Computed values

With DFT (LDA), we obtain for NbTiCSi (space group R3m, no. 160) a DOS within ~0.2 eV of EF of 0.620 states/eV per atom and a Fermi velocity averaged over the Fermi surface of 4.046 10⁵ m/s.

With MS-PBEl, we obtain for cadmium gallium bismuth telluride (CdGaBiTe) (space group R3m, no. 160) a formation enthalpy of -0.19 eV atom⁻¹.

With rev-vdW-DF2, we obtain for C10H8As3O6V (space group C2) an effective mass of electrons of 1.03 m0.

Calculations on Mg4PbP2Bi2 (space group P4/mmm) with DFT (LDA) (remark: doubtful: the average over energy may be far from the value at the Fermi level itself, and can even change the other way) yield a DOS within ~0.2 eV of EF of 0.621 states/eV per atom.

With r²SCAN+rVV10, we obtain for C8H26In2N4 (space group P-1, no. 2) a mean atomic volume of 8.8 A^3/atom.

With DFT-HSE06, we obtain for La3Pd4Cu4 intermetallic (space group Immm, no. 71) ([100] axis strained by +1.5%, remaining dimensions unchanged) a DOS within ~0.4 eV of EF of 0.360 states/eV per atom, a strain-induced change in total energy of 1.836 meV atom⁻¹ and a σ_uniaxial (tensile > 0) of 1.978 GPa.

Calculations on TaNi4Al3 intermetallic (space group P4/mmm, no. 123) with DFT-r2SCAN yield a mean atomic volume of 12.3 A^3/atom.

With TM, we obtain for FeMn2Si2 (space group Immm) (remark: doubtful: it includes the strain energy of another functional's geometry) a formation enthalpy of -0.32 eV atom⁻¹.

With DFT-r2SCAN, we obtain for Zr4Ru (space group R-3m) (on the lattice of Ti4Ru) a ⟨dNN⟩ of 2.654 angstrom and a first-shell ⟨d⟩ at the Zr site of 2.866 angstrom.

With DFT-PBEsol, we obtain for Ti2PtAl3 intermetallic (space group P6_3/mmc, no. 194) (+3% equibiaxial strain in (0001)) a mean atomic volume of 16.0 A^3/atom.

With DFT-PBEsol, we obtain for IrNi6Cu intermetallic (space group P4/mmm, no. 123) a mean atomic volume of 11.0 A^3/atom.

Calculations on YWO4 (space group Cmmm) (-1.5% biaxial strain in the (010) plane) with DFT-PBEsol yield a DOS within ~0.2 eV of EF of 0.486 states/eV per atom and a direction-averaged in-plane stress σip (positive for tension) of -8.056 GPa.

Calculations on lanthanum scandium oxide (La4Sc2O) (space group I4/mmm, no. 139) with r²SCAN+D3(BJ)-ATM yield a formation enthalpy of -0.62 eV atom⁻¹.

With TM, we obtain for PtCu3 intermetallic (space group Pm-3m, no. 221) (remark: doubtful) a Fermi velocity averaged over the Fermi surface of 5.069 10⁵ m/s.

Calculations on scandium bismuth aluminum oxide (ScBi3Al2O9) (space group C2/m, no. 12) with DFT-HSE06 (remark: doubtful) yield an effective mass of electrons of 0.28 m0.

Calculations on SrCuSe2 (space group P4/mmm) with DFT (LDA) yield a DOS within ~0.2 eV of EF of 0.310 states/eV per atom and a Fermi velocity averaged over the Fermi surface of 7.072 10⁵ m/s.

With DFT-PBEsol, we obtain for ZrNbMn2 (space group I41/amd) (spins alternating (001) planes) a net magnetization of 0.00 μB per atom.

Calculations on C10H14O4Pt (space group P-1, no. 2) ((001) biaxial strain, ε∥ = -2.4%, ε⊥ = 0) with rVV10 (remark: doubtful) yield a mh* (harmonic average over directions) of 2.091 m0.

With DFT-PBEsol, we obtain for Ta8W intermetallic (space group I4/mmm, no. 139) a DOS within ~0.2 eV of EF of 1.182 states/eV per atom.

With DFT-HSE06, we obtain for ZrPt2 intermetallic (space group Immm, no. 71) a calculated Eg of 0.00 eV.

Calculations on C18H10Cl2O2S2 (space group P-1, no. 2) with r²SCAN+D3(BJ) (remark: doubtful) yield an effective mass of electrons of 5.53 m0.

Calculations on CaMgGa2Al intermetallic (space group I-4m2, no. 119) with DFT-PBEsol (remark: without LO-TO splitting) yield a highest phonon wavenumber at q = 0 (without LO–TO splitting) of 291 1/cm.

Calculations on weberite-type Ag2Te2O7 ((001) biaxial strain, ε∥ = +1.5%, ε⊥ = 0) with DFT-r2SCAN yield a strain-induced change in total energy of 5.367 meV atom⁻¹ and a direction-averaged in-plane stress σip (positive for tension) of 4.724 GPa.

With TPSS, we obtain for D022 NbPd3 (space group I4/mmm) (at 8 GPa) a DOS within ~0.2 eV of EF of 0.454 states/eV per atom and a Fermi velocity averaged over the Fermi surface of 4.678 10⁵ m/s.

Calculations on Ni5Au3 intermetallic (space group Cmmm, no. 65) with PBEsol+DMFT yield a maximum long-time d-shell magnetic moment in the paramagnetic phase of 0.446 μ_B, a maximum instantaneous local moment of a d shell of 1.030 μ_B and a quasiparticle mass enhancement factor m*/mb of 2.930.

Calculations on Fe2Pt3Cu2 intermetallic (space group C2/m, no. 12) with DFT-PBEsol yield a density of 14.88 g/cm3, a ⟨dNN⟩ of 2.559 angstrom, an a of 8.897 angstrom, a cell parameter along the b axis of 2.708 angstrom, a c-axis lattice parameter of 7.671 angstrom and a lattice angle β of the conventional cell of 95.45 °.

Calculations on Fe4PtNi3 intermetallic (space group C2/m, no. 12) with SevenNet-0 (machine-learned potential) (remark: without LO-TO splitting) yield a highest phonon wavenumber at q = 0 (without LO–TO splitting) of 249 1/cm.

Calculations on Li2Ti3TaO8 (space group P4332) with DFT-PBEsol yield a ν_VRH of 0.299, a longitudinal sound velocity vl (polycrystalline) of 6.451 km s⁻¹, a shear sound speed (polycrystalline) of 3.454 km s⁻¹ and an elastic Debye temperature θD of 520.7 K.

Calculations on TaMoMn intermetallic (space group Imma, no. 74) with DFT-PBEsol yield a net magnetization of 0.38 μB per atom.

Calculations on CsLaSTe (space group R3m, no. 160) with SevenNet-0 (machine-learned potential) yield a formation enthalpy of -1.71 eV atom⁻¹.

Calculations on In3Ga4SbAs6 (space group Cm, no. 8) (-1% equibiaxial strain in (001)) with DFT-r2SCAN yield an a of 18.15 angstrom, a cell parameter along the b axis of 4.135 angstrom, a c-axis lattice parameter of 10.25 angstrom, a density of 5.543 g/cm3, a ⟨dNN⟩ of 2.506 angstrom and a shortest Ga–neighbor distance in the first coordination shell of 2.450 angstrom.

With DFT-PBEsol, we obtain for TiMoNiCo5 intermetallic (space group Pmm2, no. 25) a DOS within ~0.2 eV of EF of 0.933 states/eV per atom, a spin polarisation near the Fermi level of -31.49 % and a maximum local spin moment of 1.088 μ_B.